Computed values

KTaO3 (potassium tantalate) [Pm-3m, #221], initialized in the P4mm phase by r2SCAN meta-GGA (remark: doubtful: the cell's symmetry or starting geometry may have kept it from a lower structure) => relative energy E_rel (reference: Pm-3m structure) 0.00 meV/atom
LuF3 [Pm-3m], started as R-3c by r2SCAN meta-GGA => relative energy E_rel (reference: Pm-3m structure) 0.00 meV/atom